First-principles data

r²SCAN+SOC run on Zr4InC2Se [#187], neutral vacant C site (Va_C), 32-site supercell finished: N(E) within ~0.4 eV of E_F = 0.356 states/eV per atom